DFT (r2SCAN) predicts that Ag2CdGeSe3Te in Cm (remark: without LO-TO splitting) has an ω<sub>max</sub>(Γ) of 260 1/cm.
hybrid DFT (HSE06) predicts that BiNbHf<sub>2</sub> in P4/mmm, No. 123 has a lowest optical phonon frequency at Γ (imaginary shown as negative) of 96.11 1/cm.
DFT (PBEsol) gives Ni<sub>2</sub>CoFe<sub>3</sub>Ge<sub>2</sub> in Fmmm, No. 69 (remark: without LO-TO splitting) an ω<sub>max</sub>(Γ) of 310 1/cm.
mBJ predicts that AlGaNAs in Cc, No. 9 has a conduction-band effective mass of 0.17 mₑ.
DFT (r2SCAN) gives Rh<sub>2</sub>MoZr<sub>3</sub> in P4/mmm, No. 123 an ab-plane electron-phonon resistivity at room temperature of 22.41 micro-ohm cm, a ρ<sub>ph</sub>(300 K) along c of 31.29 micro-ohm cm, an electron-phonon coupling strength λ of 0.486 and an electron MFP at room temperature of 6.778 nm.
DFT (PBEsol) gives LiKSe in P4/nmm, No. 129 a lowest optical phonon frequency at Γ (imaginary shown as negative) of 91.34 1/cm, an orientation-averaged phonon thermal conductivity at room temperature of 3.502 W/(m·K), a lattice thermal conductivity perpendicular to the c axis at room temperature of 4.208 W/(m·K), a lattice contribution to the c-axis thermal conductivity at room temperature of 2.091 W/(m·K) and an orientation-averaged phonon thermal conductivity at room temperature for isotopically pure material of 3.691 W/(m·K).
DFT (r2SCAN) gives Li<sub>2</sub>CaBaP<sub>2</sub> in P-3m1, No. 164 a reciprocal of the direction-averaged inverse hole effective mass of 0.276 mₑ.
hybrid DFT (HSE06) gives AlTiIrTa in F-43m, No. 216 (remark: not the ground state) a bulk modulus K of 204 GPa.
DFT (r2SCAN) predicts that Hf<sub>3</sub>Si<sub>4</sub>C<sub>7</sub> in R3m, No. 160 (remark: doubtful) has a conduction-band effective mass of 0.63 mₑ.
DFT (PBEsol) predicts that SnHfO3 in R3m has a reciprocal of the direction-averaged inverse hole effective mass of 0.882 mₑ, a VRH shear modulus G of 56.70 GPa, a Young's modulus E in the Hill approximation of 148.7 GPa, a C11 of 246.8 GPa and a C12 of 123.3 GPa.
PET-OMat-S (machine-learned potential) predicts that ZrTi2N3 in P4/nmm has a VRH shear modulus G of 141.2 GPa, a Young's modulus E in the Hill approximation of 355.1 GPa, a C11 of 436.9 GPa, a C12 of 188.8 GPa, a C13 of 119.9 GPa and a C33 of 465.8 GPa.
As measured, unstrained ZnO (zinc blende, F-43m) has a band gap of 3.27 eV. hybrid DFT (HSE06) predicts that B3 zinc oxide (+4.5% [001] uniaxial strain) has a theoretical lowest direct bandgap of 2.150 eV.
AM05 predicts that CaSrTe<sub>6</sub> in P-4, No. 81 has a theoretical VBM–CBM gap of 0.43 eV.
rVV10 gives Mo<sub>2</sub>PtReS<sub>8</sub> in P-6m2, No. 187 a lowest optical phonon frequency at Γ (imaginary shown as negative) of 15.49 1/cm.
DFT (PBEsol) gives CaLiN in P4<sub>2</sub>/mmc, No. 131 a bulk modulus K of 69 GPa.
rVV10 predicts that CNH6F in R3m (+1.5% biaxial strain in the (0001) plane) has a strain energy E<sub>s</sub> of 0.481 meV atom⁻¹ and an average in-plane stress (tensile positive) of 0.629 GPa.